Within r²SCAN, In2AlGaP2Sb2 in #8 is found to have an electron effective mass of 0.07 electron masses.
Within GGA-PBEsol, Si2N2O in Cmc21 (+0.8% biaxial strain in the (100) plane) (remark: without LO-TO splitting) is found to have a highest zone-center phonon of 1056 cm⁻¹.
Within r2SCAN+rVV10, SnS in Cmc21 (-4.5% biaxial strain in the (001) plane, other dimensions held) is found to have an energy relative to the unstrained cell of 32.56 meV/atom and a mean in-plane stress, positive in tension of -5.280 GPa.
moncheite (platinum ditelluride) was studied in DFT-LDA, where its density of states within about 0.2 eV of the Fermi level equals 0.446 states/eV per atom.
RuAl5 in #189 was studied in GGA-PBEsol, where its resistivity times mean free path, ρλ (in the basal plane) equals 18.12 10⁻¹⁶ Ω m², its resistivity times mean free path, ρλ (along c) equals 14.62 10⁻¹⁶ Ω m², its Poisson's ratio (Hill average) equals 0.281, its longitudinal speed of sound in a polycrystal equals 6.990 km/s, its transverse speed of sound in a polycrystal equals 3.860 km/s and its elastic Debye temperature equals 523.2 K.
Within HSE, KPrS2 in #166 (remark: doubtful) is found to have a theoretical band gap of 2.5 eV.
Within GGA-PBEsol, Sr2GaSi in #38 (remark: doubtful) is found to have a phonon-limited resistivity at 300 K of 80 μΩ cm.
GaAl2P2As in P3m1 (at 0.5 GPa) was studied in GGA-PBEsol, where its volume equals 21 Å³ per atom.